Computed values

near-interface V_N–O defect in the Al2O3/Al0.25Ga0.75N(0001) stack, Al2O3/Al0.25Ga0.75N interface 1, gallium-polar (0001) orientation of the Al0.25Ga0.75N, 1.5 Å into the Al0.25Ga0.75N | HSE06 hybrid DFT (remark: one site in one model; the defect moves or rebonds away from this site; not checked against measurements) | passivation reaction energy (negative if exothermic) exchanging atoms with O2 molecules (Fermi level at mid-gap of Al0.25Ga0.75N) -4.56 eV | passivation reaction energy (negative if exothermic) from H2O, releasing H2 (Fermi level at mid-gap of Al0.25Ga0.75N) -1.94 eV
Ga DB (N_3 back-bonds) with added O, Si3N4 on polar GaN, near-interface, Si3N4/GaN interface 1, gallium-polar (0001) orientation of the GaN, 0.6 Å into the GaN | HSE06 hybrid DFT (remark: one site in one model; the site was built around H, so may be tight; a lower structure may be missing; the passivant also bonds to other atoms; the defect moves or rebonds away from this site; not checked against measurements) | passivation reaction energy (negative if exothermic) exchanging atoms with O2 molecules (Fermi level at mid-gap of GaN) -2.86 eV | passivation reaction energy (negative if exothermic) from H2O, releasing H2 (Fermi level at mid-gap of GaN) -0.24 eV
near-interface V_N–O defect in the Al2O3/GaN(0001) stack, Al2O3/GaN interface 1, gallium-polar (0001) orientation of the GaN, 4.1 Å into the GaN | r2SCAN meta-GGA (remark: one site in one model; not checked against measurements) | passivation reaction energy (negative if exothermic) exchanging atoms with O2 molecules (Fermi level at mid-gap of GaN) -5.41 eV | passivation reaction energy (negative if exothermic) from H2O, releasing H2 (Fermi level at mid-gap of GaN) -2.92 eV